First-principles data

the aqueous oxidation of the Ge-Ge bond of GeH2(GeH3)-GeH3 (a cluster model of germanium) by H2O2 (3 further explicit waters, etchant at 1 mol/L, one-step oxidation) was studied in ωB97M-V/C-PCM//B3LYP-D4 (remark: this method missed its lab check; probably too high, as this functional overestimates saddles with a long O-O bond), where its Gibbs energy of the transition state relative to the separated reactants (2 Ge-O bonds form, Ge-Ge breaks, O-O breaks and 4 H transfers, 25 °C) equals 179.6 kJ/mol.